DFT results

m-HfO₂(1̄11) fluorinated to 18.3 F per nm², reaction Hf(Me2amd)2* + F* + H(Me2amd)(g) → Hf(Me2amd)3* + HF(g) (Me2amd = N,N'-dimethylacetamidinate) at a top Hf atom (originally bonded to 6 F; already out on the surface, 6.3 Å from its lattice site), with surface reconstruction, 1.31 nm² surface cell; RPBE//r2SCAN+rVV10 (remark: not checked against measurements; includes a rearrangement of the surface; the surface has many rebuilt forms, and lower ones may exist; the surface is metastable, as it has a lower form); reaction energy of the ligand's uptake 2.11 eV
HfF4(100) with one added HfF4 unit, reaction HfH* + F* + SiH4(g) → HfH2* + SiH3F(g) at the added Hf atom (originally bonded to 6 F), 1.52 nm² cell; ωB97M-V//r2SCAN+rVV10 (remark: not checked against measurements); reaction energy of the ligand's uptake 0.98 eV
GaF3(01-12) at its fivefold site, reaction Ga(OiPr)* + F* + iPrOH(g) → Ga(OiPr)2* + HF(g) at a top Ga atom (originally bonded to 5 F), 2.01 nm² cell; ωB97M-V//r2SCAN+rVV10 (remark: not checked against measurements; a state may be metastable); reaction energy of the ligand's uptake 0.32 eV
fluorine-passivated α-Al₂O₃(0001) with 10.2 fluorine atoms per nm², reaction Al* + F* + HNMe2(g) → Al(NMe2)* + HF(g) at a top Al atom (originally bonded to 3 F and 3 O), with surface reconstruction, 1.37 nm² surface cell; HSE06-D3(BJ)//r2SCAN+rVV10 (remark: not checked against measurements; the surface has many rebuilt forms, and lower ones may exist); reaction energy of the ligand's uptake -0.17 eV
clean anatase TiO₂(101), reaction Ti(CF3COO)2* + CF3COOH(g) → Ti(CF3COO)3* + H* (on O) at a top Ti atom (originally bonded to 5 O), in-plane supercell area: 1.55 nm2; HSE06-D3(BJ)//r2SCAN+rVV10 (remark: not checked against measurements; a state may be metastable); reaction energy of the ligand's uptake -0.96 eV
α-AlF3(01-12) at its sixfold site, reaction Al* + F* + H(Me2amd)(g) → Al(Me2amd)* + HF(g) (Me2amd = N,N'-dimethylacetamidinate) at a top Al atom (originally bonded to 6 F), 1.92 nm² cell; ωB97M-V//r2SCAN+rVV10 (remark: not checked against measurements); reaction energy of the ligand's uptake -1.00 eV
amorphous form of ZrF₄, reaction Zr* + F* + CH3OH(g) → Zr(OCH3)* + HF(g) at a top Zr atom (originally bonded to 6 F), in-plane supercell area: 1.39 nm2; rev-vdW-DF2//r2SCAN+rVV10 (remark: not checked against measurements; one site of one small amorphous model); reaction energy of the ligand's uptake 0.01 eV